Calculated properties

Task: estimate the GGA-PBEsol result for TaIr2Ga [I4/mmm].
Answer: ΔEf -0.59 eV/atom

Q: What does GGA-PBEsol give for the (010) face of Ta₃W₂Mo₂ [P1̄, no. 2] (11.9 Å film)?
A: The work function Φ is 4.22 eV.